Computed values

Formula & Symmetry & Case & Method & Isotropic ¹¹B hyperfine coupling a [MHz] & Axial ¹¹B hyperfine coupling b (A∥ = a + 2b) [MHz] & Quadrupole coupling eQVzz/h of ¹¹B [MHz] & Net spin on the atom (in its Voronoi cell) [electrons] \\
\hline
BN & F-43m, no. 216 & S-vacancy pair (S_N–V_B), charge -1, spin 1/2, about C3v symmetry, nucleus: B with 4 N at 1.51 to 1.60 Å, 3.52 Å from the atom with the most spin, mean of 3 alike & DD-PBE0 on HSE06 geometries & 0.15 & 1.47 & -0.80 & 0.007 \\